Task: estimate the GGA-PBE result for La4Ce3O10Te2 (I4/mmm, No. 139).
Answer: magnetic moment 0.00 μB per atom

Task: estimate the r²SCAN+U result for TiVO4 (P2/c).
Answer: formation energy -2.85 eV per atom

Task: estimate the r²SCAN+U result for CrU(PO4)2 (Cm, No. 8).
Answer: formation energy -2.73 eV per atom

Task: estimate the r2SCAN meta-GGA result for CrGeO3(OH) (Pm, No. 6).
Answer: Young's modulus 320 GPa